[r2SCAN+rVV10] Si(100)-(2×1) surface made up of H–Si–Si–NH2 dimers with all NH2 groups on one side of the row, band of the antisymmetric N-H stretch of NH2 bonded to Si (3 modes per cell) at the reacting site before the step N-H* + SiMe3(NMe2) → N-SiMe3* + HNMe2, lateral cell size 1.2 nm² (remark: not checked against measurements; this method's intensities are noisy on Si and Ge, and weak ones by twofold or more): infrared intensity I⊥ (per cell, field perpendicular to the surface plane) = 0.3 km/mol
[DFT-r2SCAN] indium zinc oxide (amorphous, 5 In per 1 Zn), O atom (neighbours In at 2.10 Å (which has 5 O), In at 2.13 Å (5 O), In at 2.14 Å (5 O), Zn at 2.41 Å (5 O); 2.88 Å from the defect) at an O vacancy holding one H (charge +1; as H on metal; the missing O was bonded to 4 In; nearest metals In at 2.0 Å, In at 2.2 Å, In at 2.8 Å, In at 3.0 Å and In at 3.6 Å) (remark: such values missed their lab check; a learned potential made the glass): ¹⁷O NMR quadrupolar coupling parameter C_Q = 5.37 MHz, EFG asymmetry parameter η = 0.54
[LAK + Landauer transport] interstitial C at the asymmetric 48.9° grain boundary (1 -4 0)/(-10 -2 7) (Σ51) in bcc Mo, site ranked 50 of 123 from the most stable by a learned potential, 0.81 solute atoms per nm² (remark: the same calculation in r2SCAN missed its lab check on pure metals' clean boundaries): solute contribution to the specific grain boundary resistance = 0.031 fΩ m², specific resistance = 1.10 fΩ m², average electron reflection coefficient, incident from the (1 -4 0) grain = 57.2 %, average electron reflection coefficient, incident from the (-10 -2 7) grain = 55.1 %, G/A (Landauer) = 0.5120 ×10¹⁵ S/m²
[DFT-r2SCAN] wurtzite GaN (P63mc), Ru_{i}, N↑ − N↓ equivalent to 1 μB at q = +1 and 0 μB at q = 0, higher-lying local minimum at q = +1 (remark: one charge is never the lowest (negative U); the spin is unsure): mass-weighted atomic displacement between the relaxed +1 and 0 charge states = 1.24 amu^½ Å, max. atomic displacement, +1/0 = 0.09 Å
[r2SCAN-D4//ωB97X-D3(BJ)] the gas-phase dissociative ionization e⁻ + (CH2SiCl2)2 → C2H4Cl3Si2 (SMILES Cl[Si]1C[Si](Cl)(Cl)C1) + Cl⁺ + 2 e⁻, parent molecule: 1,1,3,3-tetrachloro-1,3-disilacyclobutane (remark: not checked against measurements): thermochemical onset at 0 K = 17.66 eV
[ωB97M-V//ωB97X-D3(BJ)] gas-phase DEA reaction HfF4(OH2) + e⁻ → HfF3(OH2) + F⁻ (remark: not checked against measurements): thermochemical onset at 0 K = 3.66 eV
[transition-state theory on optB88-vdW//r2SCAN+rVV10] amorphous SiO2 with 4.1×10¹⁴ OH/cm², TiCl4 adsorbed on a full inhibitor layer of bis(dimethylamino)dimethylsilane (bound by SiMe2(NMe2)2 + H* → SiC4H12N* + C2H7N; 2.1 per nm²), less one molecule per cell,, cell footprint 1.45 nm², gas pressure set to 10 Pa (remark: not checked against measurements; one patch of a glass that a learned potential made; the reference layer relaxed to a lower form; the slab has a lower form; with estimated vibrations): base-10 logarithm of the equilibrium fractional coverage of the intact adsorbate at 250 °C, without reactions = -7.8
[PBE0-D3(BJ)/SMD//B3LYP-D4 with no outer waters] aqueous conversion of [Ge(OH)5]⁻ (trigonal bipyramidal, singlet) to [GeO(OH)3]⁻ (tetrahedral, singlet), balancing H2O in the liquid state (remark: not checked against measurements): change in standard Gibbs free energy at 25 °C = 8.2 kJ mol⁻¹
[PBEsol (partly with r2SCAN force constants) + T-matrix and Boltzmann transport] C (Fd-3m), Ca on C's site, charge -2, no free-carrier scattering, 1e20 defects/cm³, 300 K, relaxation-time approximation (remark: the same calculation in r2SCAN missed its lab check on dopants that give free carriers; from a small supercell, whose images affect the defect strongly): 50% accumulation frequency of the lattice thermal conductivity = 10 THz, phonon MFP Λ at κ_cum/κL = 50% = 180 nm
[transition-state theory on ωB97M-V//r2SCAN+rVV10] amorphous HfO2 with 6.7×10¹⁴ OH/cm², reaction OH* + benzotriazole → C6H4N3* + H2O, cell footprint 1.19 nm², gas pressure set to 10 Pa (remark: r2SCAN+rVV10 missed its lab check on sticking probabilities; a lower path may exist; one patch of a glass that a learned potential made; other bonds change too; the product can fall back, so it assumes a further step that takes 1 s): log10 of the net rate per site in s⁻¹ at 150 °C, ignoring competing reactions = -4.4, log10 of the net rate per site in s⁻¹ at 250 °C, ignoring competing reactions = -3.2, log10 of the net rate per site in s⁻¹ at 350 °C, ignoring competing reactions = -2.0, log10 of the net rate per site in s⁻¹ at 450 °C, ignoring competing reactions = -1.3
[HSE06-D3//r2SCAN+rVV10] WF6 adsorbed on 4H-SiC(0001), with one H on each top Si atom, coverage 1.02 per nm², intact (remark: not checked against measurements): E_slab+ads − E_slab − E_ads,free = -0.32 eV
[ωB97M-V/SMD//B3LYP-D4] HF attack on a Ga(OH)2(H2O)-PH2 cluster representing GaP with Ga–P bond rupture in aqueous medium, 2 additional explicit water molecules, 1 M etchant, pathway in which the metal first binds the incoming group (remark: this method missed its lab check; includes the metal's uptake of water; the metal may hold too few waters): electronic energy of the entrance-channel complex relative to the separated-reactant asymptote = -64.9 kJ mol⁻¹, electronic energy of the first transition state relative to the separated reactants (Ga-F forms, Ga-O breaks and 2 H transfers) = -31.4 kJ/mol, electronic energy ΔE of intermediate 1 (bond unbroken, new ligand other than H₂O on the metal centre) with respect to the free reactants = -89.1 kJ mol⁻¹, electronic energy of the second transition state (hydrogen transfer) with respect to the isolated reactants = -8.9 kJ mol⁻¹, Eel(INT2) − Eel(separated reactants) with the bond intact and a new non-H2O ligand on the metal = -67.3 kJ mol⁻¹, third-step (Ga–P bond scission) transition-state electronic energy relative to the reactants at infinite separation = -68.7 kJ mol⁻¹